MACE-MPA-0 (machine-learned potential) predicts that LiZn2ScO4 [I-42m] (remark: without LO-TO splitting) has a top optical phonon of 573 cm⁻¹.
SevenNet-l3i5 (machine-learned potential) gives CdTaNi2 [No. 123] (remark: without LO-TO splitting) a top optical phonon of 203 cm⁻¹.
SevenNet-l3i5 (machine-learned potential) gives Pd8CuNiIn6 [No. 139] (remark: without LO-TO splitting) a top optical phonon of 186 cm⁻¹.
EAM (force field) gives MoCoCu2 [No. 123] (remark: without LO-TO splitting) a top optical phonon of 294 cm⁻¹.
PBEsol predicts that MgZn3O4 [No. 6] (+1.5% uniaxial strain along [001]) (remark: without LO-TO splitting) has a top optical phonon of 541 cm⁻¹.
MACE-MPA-0 (machine-learned potential) predicts that Ba4MgO5 [No. 87] (remark: without LO-TO splitting) has a top optical phonon of 344 cm⁻¹.
SevenNet-l3i5 (machine-learned potential) predicts that LaIrRhPt3 [No. 74] (remark: without LO-TO splitting) has a top optical phonon of 226 cm⁻¹.
GFN1-xTB (tight binding) predicts that WCo3Si4 [No. 146] (remark: without LO-TO splitting) has a top optical phonon of 425 cm⁻¹.
PET-MAD-S 1.6 (machine-learned potential) predicts that GeSn4S2Te3 [No. 139] (remark: without LO-TO splitting) has a top optical phonon of 165 cm⁻¹.
PET-OMAD-S+D3(BJ) (machine-learned potential) predicts that C20H8N2S4 [P21] (at 3 GPa) (remark: without LO-TO splitting) has a top optical phonon of 3173 cm⁻¹.
LDA gives BaO4 [No. 10] (remark: without LO-TO splitting) a top optical phonon of 1215 cm⁻¹.
HSE06 gives Ti4Al3 [P6/mmm] (remark: without LO-TO splitting) a top optical phonon of 502 cm⁻¹.
PBEsol predicts that Tl2HCl [No. 123] (remark: without LO-TO splitting) has a top optical phonon of 129 cm⁻¹.
MACE-MPA-0 (machine-learned potential) predicts that Cd3Pb3Se2Te4 [No. 8] (remark: without LO-TO splitting) has a top optical phonon of 168 cm⁻¹.
MACE-MPA-0 (machine-learned potential) gives Y3AlTe6 [No. 148] (remark: without LO-TO splitting) a top optical phonon of 211 cm⁻¹.
PBEsol predicts that VRuCoIn [P4mm] (remark: without LO-TO splitting) has a top optical phonon of 271 cm⁻¹.
HSE06 predicts that Ir2B3 [No. 194] (remark: without LO-TO splitting) has a top optical phonon of 688 cm⁻¹.
SevenNet-l3i5 (machine-learned potential) gives Cr4IrCoSi2 [No. 115] (remark: without LO-TO splitting) a top optical phonon of 354 cm⁻¹.
MACE-MPA-0 (machine-learned potential) predicts that Ca2Pd2Zn [Immm] (remark: without LO-TO splitting) has a top optical phonon of 178 cm⁻¹.
PBEsol gives Mg2CuScS4 [No. 121] (remark: without LO-TO splitting) a top optical phonon of 355 cm⁻¹.
MACE-MPA-0 (machine-learned potential) gives La4PTe2O [No. 10] (remark: without LO-TO splitting) a top optical phonon of 263 cm⁻¹.
rVV10 gives C20H10I8O4 [No. 2] (remark: without LO-TO splitting) a top optical phonon of 3111 cm⁻¹.
PET-OMat-S (machine-learned potential) gives Zr5Al2Ge3 [R-3m] (remark: without LO-TO splitting) a top optical phonon of 295 cm⁻¹.
r²SCAN+rVV10 gives Ga2SeTe2 [No. 166] (remark: doubtful: it relaxed to a cell whose proportions differ from the given one's by over 8%; without LO-TO splitting) a top optical phonon of 175 cm⁻¹.